First-principles data

crystal & system & functional & remark & log10 of the reverse rate constant in s⁻¹ (250 °C) \\
\hline
amorphous Al₂O₃ surface with an OH density of 7.2 nm⁻² & reaction O-H* + Mo(PhEt)2 → O-Mo(PhEt)(PhEt·H)* (Mo(PhEt)2 = bis(ethylbenzene)molybdenum) at a full inhibitor layer of (dimethylamino)trimethylsilane (bound by SiMe3(NMe2) + H* → SiC3H9* + C2H7N; 2.7 per nm²), 1.11 nm² supercell, gas pressure 10 Pa & transition-state theory on r²SCAN+rVV10 & not checked against measurements; a spectator ligand has slipped on or left its metal; one patch of a glass that a learned potential made; the slab has a lower form; with estimated vibrations & 4.8 \\